First-principles data

crystal  space group  system  functional  remark  result
RhCl(PF3)* → RhCl* + PF3* on Rh(211)  -  -  harmonic transition-state theory on RPBE//rev-vdW-DF2  -  log10 of the forward rate constant in s⁻¹ (200 °C) 7.4; log10 of the forward rate constant in s⁻¹ (300 °C) 8.2; log10 of the forward rate constant in s⁻¹ (400 °C) 8.8; log10 of the backward rate constant in s⁻¹ (300 °C, per site at unit coverages) 5.9
bare TiN(100) slab  -  reaction [C2F3O2]* + Ru(tmm)(CO)3 → [C2F3O2]Ru(tmm)(CO)2* + CO (Ru(tmm)(CO)3 = tricarbonyl(trimethylenemethane)ruthenium) at a full inhibitor layer of CF3COOH (bound by CF3COOH → C2O2F3* + ½ H2; 5.6 per nm²), 1.78 nm² periodic slab model  optB88-vdW//r2SCAN+rVV10  not checked against measurements; from a constrained structure, not a true saddle  transition-state energy (relative to the separated reactants) 7.43 eV
amorphous MoO3 with 4.1 OH per nm² (a model of molybdenum's native oxide)  -  reaction [C2H5O]* + Hf(NMe2)4 → NMe2* + [C2H5O]Hf(NMe2)3 (Hf(NMe2)4 = tetrakis(dimethylamido)hafnium) at a full inhibitor layer of ethanol (bound by EtOH + OH* → C2H5O* + H2O; 3.4 per nm²), 1.46 nm² cell  r2SCAN+rVV10  not checked against measurements; from a constrained structure, not a true saddle; one patch of a glass that a learned potential made  transition-state energy (relative to the separated reactants) -1.53 eV; activation barrier (from the adsorbed state) 0.35 eV
α-cristobalite SiO2(101) with 4.9 single Si-OH groups per nm²  -  etch step (*O)2(*S)SiF + HF(g) → (*O)(*S)SiF2 + *OH (HF breaking the Si-O back bond; S in place of one of the site's O neighbours), in-plane supercell area: 1.63 nm2  rev-vdW-DF2//r2SCAN+rVV10  not checked against measurements  adsorption energy before reaction (negative if bound) -0.66 eV; reaction energy (from the separated reactants to the product) 0.14 eV; reaction energy (from the separated reactants to the product, at the best site found) -0.26 eV
amorphous indium gallium oxide with an atomic In:Ga ratio of 1:2  -  Ga atom (bonded to 5 O at 1.90 to 2.00 Å), sample 2, generated by quenching, no defect introduced  LAK on r2SCAN geometries  such values missed their lab check; a learned potential made the glass; the sign means little, as η is near 1  quadrupole coupling C_Q of ⁷¹Ga -16.3 MHz
third transition state in the aqueous cleavage of the Si-N bond of Si(NH2)3-N(SiH3)2 (a cluster model of silicon nitride) by HF with HCl  -  3 further explicit waters, etchant at 1 mol/L, its parts already together, associative path; at this point: H transfer  ωB97M-V/SMD//B3LYP-D4  -  Si-N Wiberg bond order (bond to the leaving group) 0.73; intrinsic atomic orbital charge on the central Si 1.76 e; intrinsic atomic orbital charge on the leaving N -1.33 e
pristine Co(0001)  -  ordered monolayer of the phosphonic acid C8H19O3P (R-PO(OH)2 → RPO3H* + ½ H2, R = octyl)  optB88-vdW on rev-vdW-DF2 geometries  this kind of calculation missed its lab check  packing density with the lowest energy per molecule (out of 3.17, 3.81 and 4.76) 4.76 molecules/nm²
rs-GaN with 4.17 cation% Lu  -  no applied stress, one SQS realization with cell contents Ga46Lu2N48  HSE06 on r2SCAN+rVV10 geometries  the same calculation in r2SCAN+rVV10 missed its lab check  energy relative to the wurtzite phase 883.7 meV per formula unit
gas-phase dissociation Me-amd → CH3NC(CH3)NCH2 + H  -  parent molecule: the neutral radical of the N,N'-dimethylacetamidinato ligand  ωB97M-V//ωB97X-D3(BJ)  not checked against measurements  bond dissociation energy at 0 K 1.73 eV
the gas-phase reaction Si(nPr)Cl3 + NH3 → SiCl3(NH2) + C3H8  -  -  r2SCAN-D4//PBE0-D3(BJ)  not checked against measurements; the barrier from the reactants' complex may be much higher  activation enthalpy at 298 K (one step, from separated reactants) 191.2 kJ/mol
amorphous InGaZnO_x (In/Ga/Zn molar ratio 1/1/2)  -  O atom (neighbours Ga at 1.84 Å (which has 4 O), Ga at 1.88 Å (3 O), Zn at 1.99 Å (4 O); 2.9 Å from the defect) at an O vacancy (charge +1; the missing O was bonded to 2 Ga and 1 Zn; nearest metals Ga at 1.7 Å, Ga at 2.2 Å, Ga at 3.1 Å, Zn at 3.3 Å and Zn at 3.4 Å)  HSE06 on r2SCAN geometries  not checked against measurements; a learned potential made the glass; this form is never the stable one in HSE06  isotropic ¹⁷O hyperfine coupling -108 MHz; principal ¹⁷O hyperfine value (smallest in size) -96.0 MHz; principal ¹⁷O hyperfine value (middle in size) -97.0 MHz; principal ¹⁷O hyperfine value (largest in size) -131 MHz
amorphous Si2N2O with 1.7 NH2, 3.4 OH and 3.4 NH per nm²  -  reaction AsH3 → AsH2* + H* (with the H going to the surface's N or O, opening one of the surface's Si-N bonds), 1.18 nm² cell  r2SCAN+rVV10  not checked against measurements; its edge-sharing tetrahedra may be unusually reactive; one patch of a glass that a learned potential made; the slab has a lower form  reaction energy (from the separated reactants to the adsorbed products, with the surface annealed) -0.14 eV
polar orthorhombic (Pca21) HfO2 with Eu on 12.5% of the cation sites and compensating vacancies on 3.12% of the O sites  -  stress-free, one quasi-random Hf28Eu4O62 cell  LDA  not checked against measurements  Hill bulk modulus 219 GPa; Hill shear modulus 92 GPa
ruthenium aluminide (RuAl)  Pm-3m, cubic  Co on Ru's site at the antiphase boundary on (112), 1/2[11-1] translation, with the structure then moved off ideal parallel to the fault plane  RPBE on r2SCAN geometries  not checked against measurements; the guest's magnetic state differs between sites; this method finds another magnetic state  segregation energy (on the site nearest the fault plane, negative if bound) 0.021 eV
IrI3 adsorbed on Al/Ir-terminated IrAl(110)  -  -  optB88-vdW//rev-vdW-DF2  the same calculation in rev-vdW-DF2 missed its lab check; some starts fell apart, so it may be short-lived  adsorption energy (negative if bound) -5.69 eV; formation energy (against Ir(s), HI(g) and H2(g)) -3.96 eV
gaseous MoBr2(CO)3  -  name: dibromotricarbonylmolybdenum  ωB97M-V//ωB97X-D3(BJ)  not checked against measurements; a ground state's spin is unsure  vertical ionization energy 8.67 eV; adiabatic ionization energy 8.01 eV; vertical electron affinity 2.42 eV; adiabatic electron affinity 3.21 eV